DFT results

r2SCAN+rVV10 predicts that the reaction As-As + HF → As-F + H-As of one molecule with one As-As bond in As2Se3 with an amorphous structure (at one 2.55 Å bond picked for a low transition state, with the attacked As bonded to 2 Se and 1 As, and the leaving As to 2 Se and 1 As at angles of 101° and 103° to the bond, at the transition state) (remark: a learned potential made the glass; other bonds change too; the highest of 3 saddles) has a Bader effective charge of the As being attacked of 0.44 e, a Bader charge of the leaving arsenic of 0.40 e, a q_Bader(F of the molecule) of -0.71 e and a Bader charge q(H) of the transferred atom of 0.13 e.